{"formula": "Al1 Au2 Ca1(11-20) surface", "sg": "R-3m, no. 166", "case": "6.7 Å thick", "xc": "DFT (r2SCAN)", "calculated E_gap [eV]": 0.00}
{"formula": "Ca5 Ga1 Zn4", "sg": "P4/mmm, no. 123", "xc": "vdW-DF", "calculated E_gap [eV]": 0.00}
{"formula": "Mg6 S5 Se1", "sg": "C2/m, no. 12", "xc": "SCAN+rVV10", "calculated E_gap [eV]": 3.19}
{"formula": "Fe5 Si4 W1", "case": "(110)-oriented film, ~8 Å thick, indexed on the ordered crystal's axes, outermost Fe replaced by Co", "xc": "BEEF-vdW", "calculated E_gap [eV]": 0.00}
{"formula": "Al5 Co2 Ni1 Ru2", "case": "(11-20)-oriented film, ~8 Å thick, indexed on the ordered crystal's axes, outermost Al replaced by Si", "xc": "HISS", "calculated E_gap [eV]": 0.00}
{"formula": "Mg2 Nb2 O7(010) surface", "sg": "C2/m, no. 12", "case": "13.1 Å thick", "xc": "N12-SX", "calculated E_gap [eV]": 5.40}
{"formula": "TiMo8", "sg": "C2/m", "xc": "TASK", "calculated E_gap [eV]": 0.00}
{"formula": "ordered Hg0.4Zn0.6Se0.6Te0.4", "sg": "Cm, no. 8", "xc": "hybrid DFT (HSE06)", "calculated E_gap [eV]": 0.80}